DFT results

* clean Cu(111), surface Cu atom (bonded to 9 Cu, and to W of the adsorbate; 0.3 Å below the adsorbate-free surface's top heavy atom) beside the adsorbed product of the step WCl5 → WCl4* + Cl*, coverage 1.14 per nm²: r2SCAN ΔSCF on r2SCAN+rVV10 geometries (remark: its lab check passed, but had no case like this; may be in another magnetic state; the product may have lower forms) BE(Cu 2p3/2) relative to the Fermi edge with single-line experimental calibration 932.86 eV, XPS chemical shift of Cu 2p3/2 from the substrate component 0.05 eV, Cu 2p3/2 CLS in the initial-state approximation, relative to the substrate peak 0.74 eV, final-state component of the Cu 2p3/2 CLS (referenced to the substrate line) -0.69 eV